Calculated properties

According to SCAN, the barium lanthanum titanium nitride BaLaTi2N5 in P4/mmm (remark: doubtful: it includes the strain energy of another functional's geometry) has a formation energy per atom of -1.4 eV atom⁻¹. According to DFT-PBEsol, MgCu2-type lanthanum dialuminide has a formation energy per atom of -0.5 eV atom⁻¹. Experiment gives it a formation enthalpy of -36 kcal/mol, or -0.52 eV/atom (298 K). At the r²SCAN+D3(BJ)+SOC level, Li2LaSbTe3S in Pm shows a formation energy per atom of -1.2 eV atom⁻¹. According to RPA@r²SCAN, the molybdenum tin germanide Mo2SnGe in R3m has a formation energy per atom of 0.2 eV atom⁻¹. At the PBEsol+D3(BJ) level, CI3F in Pnma shows a formation energy per atom of -0.5 eV atom⁻¹. At the DFT-PBEsol level, Ca6HfS8 in Fm-3m shows a formation energy per atom of -2.1 eV atom⁻¹. At the rMS-RPBEl level, RbNa2MnO4 in I-4 (remark: doubtful: it includes the strain energy of another functional's geometry) shows a formation energy per atom of -1.5 eV atom⁻¹. According to MS-PBEl, the yttrium cobalt nickel silicide Y2CoNi3Si4 in P-4m2 (remark: doubtful: it includes the strain energy of another functional's geometry) has a formation energy per atom of -0.8 eV atom⁻¹. At the hybrid DFT (HSE06) level, BeHg3STe3 in Amm2 shows a formation energy per atom of -0.3 eV atom⁻¹. According to hybrid DFT (HSE06), the yttrium tin telluride Y2SnTe4 in P-1 (P-1 ordering) has a formation energy per atom of -1.2 eV atom⁻¹. According to r²SCAN+D3(BJ), ZrSn3SSe7 in P3m1 has a formation energy per atom of -0.7 eV atom⁻¹. According to DFT (LDA), Co4PtNi intermetallic in P-6m2 (remark: doubtful: it includes the strain energy of another functional's geometry) has a formation energy per atom of 0.1 eV atom⁻¹.